CCHCHCHC adsorbed on Mo/Si-terminated tetragonal MoSi2(110) was studied in rev-vdW-DF2 (remark: this method missed its lab check), where its formation energy (against CH4(g) and H2(g)) equals 5.17 eV.
Within HSE06 at r²SCAN's lattice, interstitial H next to interstitial O in InGaZnO4 (P2/m) (Ga and Zn ordered in rows, charge +1, C1 symmetry, local vibrational mode: the 3rd highest of 4, shared by the defect's O and H) (remark: its lab check passed, but had no case like this) is found to have a harmonic wavenumber of 1069 cm-1.
a single interstitial Ru atom in a-In2O3 (total charge +4, EF halfway between the band edges, sample mean over cells with the metal at each cell's lowest-energy site) was studied in HSE06 on r²SCAN geometries (remark: not checked against measurements; a learned potential made the glass; charge or spin leaves the guest in some cells; an electronic state is unsure), where its solution energy (against a free Ru atom) equals -8.36 eV.
Within CCSD(T)//ωB97X-D3(BJ), the reaction ZnH(SH)(g) + e⁻ → Zn(SH)⁻(g) + H(g) (remark: not checked against measurements) is found to have a thermochemical threshold energy at 0 K of 1.59 eV.
the reaction CH2NH* → CHNH* + H* on Sc/Si-terminated ScSi(010) (axes c < a < b) was studied in harmonic transition-state theory on r²SCAN+rVV10//rev-vdW-DF2 (remark: the same calculation in rev-vdW-DF2 missed its lab check on barriers), where its log10 of the forward rate constant in s⁻¹ (200 °C) equals 5.8, its log10 of the forward rate constant in s⁻¹ (300 °C) equals 7.1, its log10 of the forward rate constant in s⁻¹ (400 °C) equals 8.0, its log10 of the backward rate constant in s⁻¹ (300 °C, per site at unit coverages) equals 6.2 and its log10 of the reaction probability per collision from the gas (300 °C) equals 0.0.
Within r²SCAN-D4//PBE0-D3(BJ), the gas-phase reaction CH3CH2I → C2H4 + HI (remark: the same calculation in ωB97M-V missed its lab check on main-group barriers) is found to have an activation enthalpy at 298 K (one step) of 198.3 kJ/mol.
the gas-phase reaction Hf(tBu)Cl3 → HfCl3 + tBu was studied in a collision-limit estimate on ωB97M-V//PBE0-D3(BJ) (remark: not checked against measurements), where its log10 of an upper bound on the high-pressure rate constant in s⁻¹ (200 °C) equals -11.0, its log10 of an upper bound on the high-pressure rate constant in s⁻¹ (300 °C) equals -5.7 and its log10 of an upper bound on the high-pressure rate constant in s⁻¹ (400 °C) equals -1.9.
Within DFT-PBEsol, AlN:Sc (layered hexagonal, planarity enforced, 33.3% of cation sites, adjacent (0001) planes filled sequentially) (fully relaxed Al32Sc16N48 supercell) (remark: not checked against measurements) is found to have an energy relative to the wurtzite phase of 36.0 meV per formula unit.
Within r²SCAN with semicore states, an In atom (bonded to 5 O at 2.06 to 2.24 Å) in a-InGaZnO (In:Ga:Zn = 3:1:2) (pristine structure from quench run 3) (remark: such values missed their lab check, which had only other elements; a learned potential made the glass) is found to have a quadrupole coupling C_Q of ¹¹⁵In of 297 MHz.
Within DFT (LDA), Ca-Si co-doped wurtzite AlN with 12.5% Ca and 12.5% Si on the cation sites (cell and ions relaxed to zero stress, single Al36Ca6Si6N48 SQS cell) (remark: the same calculation in r2SCAN+rVV10 missed its lab check) is found to have an electromechanical coupling kt² of 8.1 %.
Within harmonic transition-state theory on rev-vdW-DF2, the reaction SiHCl* → SiH* + Cl* on Si-terminated tetragonal WSi2(112) (remark: this method missed its lab check on barriers; a lower minimum than the products' lies just after the saddle) is found to have a log10 of the backward rate constant in s⁻¹ (300 °C, per site at unit coverages) of 7.6.
Within DFT-HSE06, a complex of one oxygen vacancy and 2 additional fluorine atoms near the boundary between an amorphous Al2O3 film and bixbyite-phase In2O3(001) (site in bixbyite In2O3, depth 2.4 Å, origin at interface 1) (remark: one site in one model; shallow levels aren't counted) is found to have a stable charge across the gap of bixbyite In2O3 of 0.00 e.
A C atom (bonded to 3 H and C) of intact adsorbed HexSH on amorphous HfO2 with 6.7 OH groups/nm² (adsorbed at an areal density of 0.84/nm²) was studied in r²SCAN ΔSCF on r²SCAN+rVV10 geometries (remark: its lab check passed, but had no case like this; one small patch, and a learned potential made the glass), where its core-level C 1s binding energy (from the vacuum level of the adsorbate-free surface, calibrated to one measured line) equals 289.10 eV.
the aqueous reaction Si(CH3)(NH2)2(NHSiH3) + H2O → Si(OH)(CH3)(NH2)2 + SiH3(NH2) (undissociated molecules at 1 mol/L in pure water, no explicit solvent) was studied in ωB97M-V/C-PCM//B3LYP-D4 (remark: checked against only a few measurements), where its Gibbs energy of reaction at 25 °C equals -45.2 kJ/mol.
Within DFT-r2SCAN, an ordered alloy with scandium at a site fraction x = 1/8 on the aluminum sublattice of AlN (aluminum nitride) (P6_3mc) (B4 parent lattice, cell formula Al7ScN8, cell symmetry P3m1, total charge 0, shear plane (10-10), shear direction [-12-10], all other stresses zero) is found to have a strain normal to the plane (at 1.4% shear strain) of 0.0 %, a strain normal to the plane (at 3.5% shear strain) of 0.1 %, a strain normal to the plane (at 7% shear strain) of 0.5 %, a strain normal to the plane (at 10.5% shear strain) of 1.1 %, a strain normal to the plane (at 14% shear strain) of 1.7 % and a strain normal to the plane (at 17.5% shear strain) of 2.4 %.
scission of surface-bound CH2C(C)CH into surface-bound CH2CC and CH on Ru(0001) predosed with O to 3.9 atoms/nm² (A = 1.02 nm²) was studied in harmonic transition-state theory on optB88-vdW//rev-vdW-DF2 (remark: the same calculation in rev-vdW-DF2 missed its lab check on clean surfaces' barriers), where its log10 of the forward rate constant in s⁻¹ (200 °C) equals 5.5, its log10 of the forward rate constant in s⁻¹ (300 °C) equals 7.0, its log10 of the forward rate constant in s⁻¹ (400 °C) equals 8.0 and its log10 of the backward rate constant in s⁻¹ (300 °C, per site at unit coverages) equals 3.5.
Within DFT-HSE06, Pca2₁ ZrO2 with 12.5% Lu on cation sites, compensated by vacancies on 3.12% of O sites (zero stress, single Zr28Lu4O62 SQS, single domain, axis 1 ∥ long axis, axis 3 ∥ P (fluorite reference)) (remark: not checked against measurements; the polar phase is strongly distorted) is found to have an elastic constant C44 of 58 GPa, an elastic constant C55 of 58 GPa and an elastic constant C66 of 93 GPa.
Within HSE06+rVV10 on r²SCAN+rVV10 geometries, one Cu atom on free-standing pristine graphene, at 4% biaxial tension (remark: the same calculation in r2SCAN+rVV10 missed its lab check) is found to have a binding energy (at its deepest site, against the free atom, positive if bound) of 0.38 eV and an energy relative to the free atom (at the transition state for passing through) of 6.84 eV.
Within RPBE + harmonic transition-state theory on rescaled r²SCAN geometries and vibrations, sulfur hopping between interstitial positions in NiSi (nickel monosilicide) (Pnma) (S on the Ni site with that atom kicked out in the ground state, along the fastest diffusion direction, [010]) (remark: not checked against measurements; the small cell strains the saddle, raising its energy; the barrier within one plane is at rougher settings; one saddle of the network is mostly a move of host atoms, with an assumed prefactor; an unconverged hop may be higher; a lower path may have been missed; most of the impurity would be trapped at vacancies, so a measured diffusivity would be lower) is found to have a log10 of the diffusivity in m²/s (100 °C) of -23.1, a log10 of the diffusivity in m²/s (400 °C) of -15.9, a log10 of the diffusivity in m²/s (800 °C) of -12.6, an activation energy of diffusion (Arrhenius slope at 400 °C) of 1.19 eV and a log10 of the diffusion prefactor D0 in m²/s (400 °C) of -7.0.
Within DFT-HSE06, O interstitial in 2:1:3 (In:Ga:Zn) amorphous In-Ga-Zn oxide (at a site where it rests at charge 0 as a peroxide ion, with O bonded to Zn at 2.14 Å, In at 2.27 Å, In at 2.34 Å, and O bonded to Zn at 2.06 Å, Zn at 2.07 Å, Ga at 2.23 Å, Fermi level at the conduction band minimum, against ½O2) (remark: a learned potential made the glass; not checked against measurements, and a related check on crystals missed; one site in one model) is found to have a formation energy (charge 0) of 0.03 eV.
Within rev-vdW-DF2, Ag in place of one Ta atom 4.2 Å below the Si-terminated TaSi2(10-12) surface is found to have a height of Ag above the clean surface's top atoms of -4.14 Å, a displacement of Ag from the lattice site of 0.05 Å, a distance from Ag to the nearest Si of 2.67 Å, a distance from Ag to the nearest Ta of 3.20 Å, a Bader charge of Ag of -0.24 e and a largest displacement of a host atom of 0.22 Å.
the reaction 3 Ir(C2H4)2Cp(g) + 5/2 Si2H6(g) → Ir3Si5(s) + 3 CpH(g) + 6 C2H4(g) + 6 H2(g) was studied in rev-vdW-DF2 (remark: this method missed its lab check, putting depositions too far uphill), where its electronic reaction energy equals -6.33 eV, its reaction free energy with each gas at 1 bar (200 °C) equals -12.50 eV, its reaction free energy with each gas at 1 bar (300 °C) equals -13.70 eV and its reaction free energy with each gas at 1 bar (400 °C) equals -14.88 eV.
the reaction PHF2(g) + e⁻ → PF2(g) + H⁻(g) was studied in ωB97M-V//ωB97X-D3(BJ) (remark: not checked against measurements), where its thermochemical threshold energy at 0 K equals 2.39 eV.
The reaction SiMe2(NMe2)2 → SiMe2(NMe2)* + NMe2* (SiMe2(NMe2)2 = bis(dimethylamino)dimethylsilane) on monoclinic ZrO2(-111), hydroxylated (4.5 bridging OH per nm²) (supercell area of 1.33 nm²) was studied in HSE06-D3(BJ)//r²SCAN+rVV10 (remark: not checked against measurements), where its reaction energy (from the separated reactants to the adsorbed products, with the surface annealed) equals -1.42 eV.